{"compound": "La-Ir-Pd-Al compound La2Ir3PdAl4", "space_group": "P-4m2", "system": "Cd_{Pd} center, 1 in 4", "method": "HSE06", "DOS near E_F (about ±0.4 eV) [states/eV per atom]": 0.539}
{"compound": "Ti-Co-Ga compound Ti2CoGa", "space_group": "P4/mmm", "system": "(110)-oriented surface, 9.8 Å film", "method": "WC", "DOS near E_F (about ±0.2 eV) [states/eV per atom]": 1.078}
{"compound": "copper tin bismuth telluride (CuSnBiTe3)", "space_group": "P2_1/m", "system": "(100)-oriented surface, 9.0 Å film", "method": "PBEsol", "mean NN distance [Å]": 2.800, "slab thickness between the outermost nuclei [Å]": 7.284, "minimum interatomic distance [Å]": 2.564}
{"compound": "tetragonal BaMoO4", "system": "(001)-oriented surface, 9.5 Å film", "method": "LDA", "CBM depth below vacuum [eV]": 2.89}
{"compound": "Ni7GaP2", "space_group": "I4/mmm", "system": "neutral Ni vacancy (12-fold site), 50-atom cell", "method": "HSEsol", "DOS near E_F (about ±0.4 eV) [states/eV per atom]": 0.301}
{"compound": "Ti-Ag-Zn compound Ti4AgZn", "space_group": "P4/mmm", "method": "SevenNet-l3i5 (machine-learned potential)", "elastic tensor component C44 [GPa]": 61.73, "Poisson's ratio (Voigt–Reuss–Hill average)": 0.410, "longitudinal sound velocity v_l (polycrystalline) [km/s]": 4.875, "polycrystalline shear wave velocity [km/s]": 1.901, "Debye temperature (elastic) [K]": 250.3}
{"compound": "WIr3", "system": "(100) film, about 9 Å thick ({0001} on the underlying hexagonal axes), with Rh for the outermost Ir", "method": "HISS", "DOS near E_F (about ±0.2 eV) [states/eV per atom]": 0.565}
{"compound": "TaPO5", "space_group": "P4/nmm", "system": "O_{i} (q = 0) center, 28-atom cell", "method": "DD-RSH-CAM", "calculated largest energy gap near the Fermi level [eV]": 6.253, "calculated electronic gap between occupied and empty levels [eV]": 6.253}
{"compound": "WZrSe3Te", "space_group": "P-3m1", "system": "In_{Zr} center, 16.7% In", "method": "rev-vdW-DF2", "DOS near E_F (about ±0.4 eV) [states/eV per atom]": 0.281}
{"compound": "SnGeO3", "space_group": "R-3", "method": "LAK", "strong-absorption onset (α = 10 μm⁻¹) [eV]": 3.567, "reflectance at 589 nm [%]": 13.00, "real refractive index (589 nm)": 2.127, "optical extinction coefficient at a wavelength of 589 nm": 0.000, "real refractive index (193 nm)": 1.756, "optical extinction coefficient at a wavelength of 193 nm": 0.720}
{"compound": "NiPo", "space_group": "P6_3/mmc", "system": "v_{Po} (q = 0) center, 32-atom cell", "method": "r²SCAN+rVV10", "DOS near E_F (about ±0.4 eV) [states/eV per atom]": 0.646}
{"compound": "InAl3N4", "space_group": "R3m", "system": "(11-20) surface, 4.8 Å film", "method": "PBEsol", "calculated E_gap [eV]": 0.91}